First-principles data

## C6H8BKN4 (space group Cmc2_1, #36)
r²SCAN+rVV10 results
elastic constant (C44): 11.1 GPa
elastic constant (C55): 3.4 GPa
elastic constant (C66): 6.8 GPa

## Hf6Zr3N (space group Cmc2_1, #36)
r2SCAN meta-GGA results
calculated band gap: 0.00 eV

## Mg2Ag6Zn (space group P4_2/mnm, #136)
r2SCAN meta-GGA results
resistivity times mean free path along worst axis: 15.6 ×10⁻¹⁶ Ω m²

## Ca2FeIr4Si3 (space group P-4m2, #115)
r²SCAN with spin–orbit coupling results
orbital moments (spins along c, Fe): 0.053 μB
orbital moments (spins along a, Fe): 0.054 μB

## YSiS3 (space group P2_1/c, #14)
r2SCAN meta-GGA results
elastic constant (C11): 90.5 GPa
elastic constant (C12): 40.5 GPa
elastic constant (C13): 34.4 GPa
elastic constant (C22): 105 GPa
elastic constant (C23): 50.6 GPa
elastic constant (C33): 60.8 GPa

## Y3InN (space group P6_3/mmc, #194)
r2SCAN meta-GGA results
bulk modulus: 72 GPa

## NbNiB3 (space group Cmcm, #63)
r2SCAN meta-GGA results
net magnetic moment: 0.04 μB/atom

## KPbSnBr6 (space group P-31c, #163)
r²SCAN+rVV10 results
net magnetic moment: 0.11 μB/atom

## ZrNi6Ga (space group P4/mmm, #123)
r2SCAN meta-GGA results
mean interband ε2 from 800 to 2500 nm: 41

## KYPdCl6 (space group P312, #149)
r²SCAN+rVV10 results
energy above hull: 66 meV/atom
cohesive energy: 3.87 eV/atom
density: 2.88 g/cm³

## Sc4InSiN2 (space group P-6m2, #187)
r2SCAN meta-GGA results
states at the Fermi level per eV per atom of its element (Sc 3d): 0.66
states at the Fermi level per eV per atom of its element (In 5s): 0.043
states at the Fermi level per eV per atom of its element (In 5p): 0.27
states at the Fermi level per eV per atom of its element (Si 3p): 0.18
states at the Fermi level per eV per atom of its element (N 2p): 0.021

## Nb2PtSe4S2 (space group C2/m, #12)
r²SCAN+rVV10 results
unscreened plasma energy of free electrons: 2.28 eV
least unscreened plasma energy over polarisations: 0.41 eV
lowest plasmon: 21.09 eV
sunlight absorbed by an opaque piece: 63 %
daylight through a 10 nm film: 42 %
width of hyperbolic range: 0.24 eV